Computed values

harmonic transition-state theory on optB88-vdW//rev-vdW-DF2 predicts that the elementary step Si3H8* → SiH3SiH2SiH2* + H* on the Cl-precovered (8.8 per nm²) Si-terminated RhSi(011) surface of MnP type, axes b < a < c (1.58 nm² surface supercell) (remark: the same calculation in rev-vdW-DF2 missed its lab check on clean surfaces' barriers; the barrier may be too low, as DFT didn't follow the whole path) has a log10 kf(200 °C) in s⁻¹ of 12.6, a log10 kf(300 °C) in s⁻¹ of 12.7, a log10 kf(400 °C) in s⁻¹ of 12.7, a 300 °C reverse rate constant per site at unit coverages, log10(k/s⁻¹) of 2.5 and a log₁₀ of the reaction probability per gas-surface collision at 300 °C, without blocking by the layer of -1.5.

harmonic transition-state theory on rev-vdW-DF2 predicts that the elementary step Si2Cl6* → SiCl2SiCl3* + Cl* on CoSi(100) (Co/Si termination, CH2CHCH2 precoverage 2.6 nm⁻²) (1.17 nm² surface supercell) (remark: this method missed its lab check on clean surfaces' barriers; it may split as it lands; may be too fast, as any rise to the separated fragments isn't counted) has a log10 kf(200 °C) in s⁻¹ of 10.1, a log10 kf(300 °C) in s⁻¹ of 10.6 and a log10 kf(400 °C) in s⁻¹ of 10.9.

harmonic transition-state theory on rev-vdW-DF2 gives the reaction SiH3N(CH3)2* → N(CH3)2* + SiH3* on Si-terminated CoSi2(111) precovered with 3.4 (EtCp) per nm² (1.49 nm² surface supercell) (remark: this method missed its lab check on clean surfaces' barriers; the layer has a lower arrangement that the search missed; may be too fast, as any rise to the separated fragments isn't counted) a log10 kf(200 °C) in s⁻¹ of -6.5, a log10 kf(300 °C) in s⁻¹ of -3.7, a log10 kf(400 °C) in s⁻¹ of -1.8 and a log₁₀ of the reaction probability per gas-surface collision at 300 °C, without blocking by the layer of -16.8.

harmonic transition-state theory on RPBE//rev-vdW-DF2 predicts that NiCl2(ad) + Al(N(CH3)2)3(ad) → NiCl(ad) + Al(N(CH3)2)3Cl(ad) on NiAl(100) (Al-terminated) (remark: close to its periodic image, so may depend on the cell's size) has a base-10 logarithm of the per-site forward rate constant in s⁻¹ at 200 °C and unit coverages of -0.5, a base-10 logarithm of the per-site forward rate constant in s⁻¹ at 300 °C and unit coverages of 1.7, a base-10 logarithm of the per-site forward rate constant in s⁻¹ at 400 °C and unit coverages of 3.2 and a 300 °C reverse rate constant per site at unit coverages, log10(k/s⁻¹) of 7.4.